First-principles data

The removal of one surface atom as SiH2(g) on Si(110) terminated with 1 ML H (one per top Si atom) and carrying an extra 6.4 H/nm² (cell area 1.25 nm²) was studied in HSE06//r2SCAN+rVV10 (remark: not checked against measurements; a rebuilt layer, which a real surface needn't reach; an upper bound), where its E_removal (easiest site found, any ligands from the surface) equals 2.61 eV.

Within r2SCAN, Mg on Hf's site next to interstitial H in monoclinic HfO2 [P21/c] (charge -1, C1 symmetry, local vibrational mode: the 2nd highest of 3, a bend or wag of H across its bond to O) is found to have a harmonic frequency ω of 1175 cm⁻¹ and a wavenumber ν̃ in the harmonic approximation for ²H on the defect's H site of 850 cm⁻¹.

hexagonal MoP [P-6m2, no. 187] was studied in PBEsol + non-self-consistent spin-orbit coupling on rescaled r2SCAN geometries (remark: not checked against measurements), where its bulk ballistic conductance per unit area along [1-210] at 300 K equals 0.627 ×10¹⁵ S/m².

Within r2SCAN ΔSCF on r2SCAN+rVV10 geometries, an N atom (in C4H11NSi; bonded to 2 C and Si, and to Al of the surface) of reacted SiH3(NEt2) (split into C4H11NSi (on Al and Ru) and 2 × H (on Ru)) on bare RuAl(110) surface (coverage = 1.00/nm2) (remark: its lab check passed, but had no case like this; other products may be lower) is found to have a N 1s core-level binding energy relative to E_F (calibrated against one experimental peak) of 398.37 eV.

the nonpolar orthorhombic Pbcn polymorph of HfO2 at an Sm cation fraction of 6.25% and a compensating O-vacancy site fraction of 1.56% (σ = 0, single SQS configuration, Hf30Sm2O63) was studied in HSE06 on r2SCAN+rVV10 geometries (remark: not checked against measurements; 4f levels left out), where its highest occupied electronic level measured from that of the polar Pca2_1 structure, with energies lined up at the anions equals -0.18 eV and its CBM relative to the polar Pca21 phase's CBM, anion-aligned equals 0.28 eV.

wurtzite AlN with 8.33% Zn and 8.33% Zr on the cation sublattice ((0001) film, equibiaxial strain -3%, one SQS realization (Al40Zn4Zr4N48), single polarization domain) was studied in r2SCAN+rVV10 (remark: this method missed its lab check), where its effective d33 of a film clamped by its substrate, along the film normal equals 3.07 pm/V.

Within r2SCAN, scandium-doped wurtzite AlN, 16.7% of cation sites, column-ordered along the c direction (σ = 0, Al40Sc8N48 cell, uniform +P → layered hexagonal → −P switching) is found to have a ferroelectric polarization P_s along c, half of the total reversal 2P_s of 122.4 μC/cm2.

Within rev-vdW-DF2, a C5H5 adsorbate layer on the molybdenum (110) surface (A = 1.12 nm²) (remark: at best metastable in rev-vdW-DF2; a forced packing, past saturation) is found to have a work function Φ at 4.5 nm⁻² of 4.01 eV and a Bader net charge per adsorbed species (mean) at 4.5/nm² of -0.85 e.

Within transition-state theory on r2SCAN+rVV10, the reaction [C4H10O3P]H* + Hf(NMe2)4 → [C4H10O3P]Hf(NMe2)3* + HNMe2 (Hf(NMe2)4 = tetrakis(dimethylamido)hafnium) at a full inhibitor layer of butylphosphonic acid (bound by BuPO3H2 → PC4H10O3* + ½ H2; 5.4 per nm²), less one molecule per cell, on clean tungsten (110) surface (A = 1.48 nm², P = 10 Pa) (remark: not checked against measurements; a chelated product may be lower; a product has no bond to the surface, and might desorb; the reference layer relaxed to a lower form; with estimated vibrations) is found to have a common logarithm of the rate coefficient for the reverse process (per second) at 250 °C of 10.1.

Within LC-ωPBE-D3(BJ)/SMD//B3LYP-D4, the aqueous cleavage of the Si-N bond of Si(NH2)2-NH in the ring Si(NH2)2NH(SiH2NH) (a cluster model of silicon nitride) by water (helped by H3PO4) (3 further explicit waters, etchant at 1 mol/L, an alternative to the lowest path found, associative path) (remark: this method missed its lab check; ωB97M-V's Si-N barriers are far below those from measured etch rates) is found to have a Gibbs free energy barrier at 25 °C (largest rise from the reactants or any preceding minimum) of 10.3 kJ/mol.

electron-impact ion-pair formation from gas-phase Al(OAc)2 yielding Al(OAc)⁺ and OAc⁻ was studied in ωB97M-V//ωB97X-D3(BJ) (remark: not checked against measurements), where its thermochemical threshold E_th(0 K) equals 8.48 eV.

interstitial H in a non-crystalline In-Ga-Zn mixed oxide (In:Ga:Zn = 5:1:6 by moles of metal) (sample #3 (162 atoms), Fermi level at the CBM, relative to ½H2) was studied in HSE06 (remark: a learned potential made the glass; the activation energy is too high, to judge by measurements), where its formation energy of the most stable site plus percolation barrier for migration, charge +1 equals -0.12 eV.

aqueous-phase [TiO(OH)3]− (tetrahedrally coordinated, S = 0 state) was studied in B3LYP-D4/C-PCM with no outer waters, where its O-H bond distance (most positive H) equals 0.968 Å, its ZPE equals 104.2 kJ/mol and its CN(Ti) equals 4.

magnesium at the Σ13 (320)[001] symmetric tilt boundary of face-centered cubic Cu (area per solute atom of 0.69 nm²) was studied in PBEsol (remark: only its sign in r2SCAN was checked against measurements), where its Rice-Wang strengthening energy per solute atom (positive = strengthening, negative = embrittling), solute in its most stable site on either fracture surface equals -0.24 eV.

A surface O atom (bonded to 2 Zn, and to Ga of the adsorbate; 0.2 Å above the adsorbate-free surface's top heavy atom) beside the adsorbed product of the step O-GaEt2* + H2O → O-GaEt(OH)* + C2H6 (earlier: GaEt3 binds at O-H and loses Et as C2H6) on hydroxylated wz-ZnO(0001) (5.6 μ-OH nm⁻²) (coverage = 0.92/nm2) was studied in r2SCAN ΔSCF on r2SCAN+rVV10 geometries (remark: its lab check passed, but had no case like this; the slab has an unscreened polarization field; the slab's own field lowers the top's lines by roughly 0.2 eV against the substrate's; the product may have lower forms), where its O 1s BE (vs. E_vac of the adsorbate-free surface, one-point calibration to experiment) equals 532.56 eV, its O 1s core-level shift with respect to the substrate line equals -0.72 eV and its O 1s BE shift from the substrate line (initial-state part only) equals -0.91 eV.

An O atom (bonded to 4 In; 2.66 Å from the defect) at an O vacancy holding one H (charge +1; as H on metal; the missing O was bonded to 4 In; nearest metals In at 2.0 Å, In at 2.1 Å, In at 2.2 Å, In at 2.8 Å and In at 3.7 Å) in amorphous phase of In-Ga-Zn-O with 4:1:1 cation stoichiometry was studied in LAK on r2SCAN geometries (remark: such values missed their lab check; a learned potential made the glass), where its ¹⁷O C_Q equals -2.88 MHz.

Ir(111), with a quarter layer of O in fcc hollows (2×2), after adsorbing 3.9 Cl per nm² (1.02 nm² cell) was studied in rev-vdW-DF2//r2SCAN+rVV10 (remark: r2SCAN+rVV10 missed its lab check on level shifts), where its WF equals 6.59 eV and its ΔWF vs. unmodified surface equals 0.74 eV.

Within BEEF-vdW on rescaled rev-vdW-DF2 geometries, a single B-for-Co substitution 3.8 Å under the terminating Si plane of CoSi2(111) (remark: the same calculation in rev-vdW-DF2 missed its lab check on pure metals; the thin clean slab is slightly more stable with its upper planes slid) is found to have an E_sub (B from BH3(g) − 3/2 H2(g), Co to FM bulk Co) of 0.72 eV.

Within r2SCAN + T-matrix and Boltzmann transport, Zr on In's site in zinc-blende InP [F-43m] (charge +1, no free-carrier scattering, 1e20 defects/cm³) (remark: this method missed its lab check on dopants that give free carriers; the defect's scattering is probably a little low) is found to have a lattice thermal conductivity κ_L at 200 K of 42.5 W/m-K, a lattice thermal conductivity κ_L at 400 K of 24.0 W/m-K and a lattice thermal conductivity κ_L at 600 K of 16.4 W/m-K.

bond cleavage in CHCHCHCC* yielding CCHCHCC* and H* on the Mo/N-terminated (001) facet of β-phase Mo2N was studied in optB88-vdW//rev-vdW-DF2 (remark: the same calculation in rev-vdW-DF2 missed its lab check), where its E_TS − E_IS, with the adsorbed reactant as initial state equals 1.03 eV.

Within PBE0-D3(BJ)/SMD//B3LYP-D4 with no outer waters, the aqueous conversion of [SnCl(H2O)5]³⁺ (octahedral, singlet) to [SnCl(H2O)6]³⁺ (pentagonal bipyramidal, singlet) (equation balanced using liquid H2O) (remark: not checked against measurements) is found to have a standard Gibbs free energy change at 25 °C of 16.9 kJ/mol.

thermal ALD of MoSi2 on Si-terminated tetragonal MoSi2(112) from MoH2Cp2, then SiH3CH3 (doses: 10 Pa for 2 s then 100 Pa for 10 s, with 5 s purges) was studied in a mean-field microkinetic model on rev-vdW-DF2 (worse than guessing on published processes) (remark: this model missed its lab check; growth from the precursor alone may be false; the model has no sink for the precursor's carbon, so any that stays limits growth; saturation is unsure, as dense layers rebuild the surface; no growth of MoSi2, with solid SiC favoured; that may be false, as this functional puts deposition too far uphill), where its net growth per cycle of molybdenum at a deposition temperature of 400 °C equals 0.00 atoms/nm² and its net growth per cycle of silicon at a deposition temperature of 400 °C equals 0.00 atoms/nm².

Within ωB97M-V/SMD//B3LYP-D4 with 12 explicit outer waters, the aqueous equilibrium [Zr(OH)2(H2O)6]²⁺ + Cl⁻ + H⁺ ⇌ [ZrCl(OH)(H2O)6]²⁺ + H2O (remark: not checked against measurements, and ωB97M-V/SMD's mean absolute error on binding constants is 1.8 log units) is found to have a logarithmic equilibrium constant log K at 25 °C of -1.2 and a standard-state reaction Gibbs free energy (25 °C) of 6.8 kJ/mol.

A Hf atom (in C16H41HfN4; bonded to 4 N, and to O of the surface) of reacted Hf(NEt2)4 (turned into C16H41HfN4 (with H from the slab, on O)) on OH-terminated amorphous SiO2 (4.1 OH nm⁻²) (coverage = 0.34/nm2) was studied in PBEsol ΔSCF on r2SCAN+rVV10 geometries (remark: its lab check passed, but had no case like this; one small patch, and a learned potential made the glass; the surface is metastable, as it has a lower form; its calibration, in a metal, may not carry over; other products may be lower; less sure for a transition metal in a compound), where its Hf 4f7/2 BE (vs. E_vac of the adsorbate-free surface, one-point calibration to experiment) equals 20.30 eV.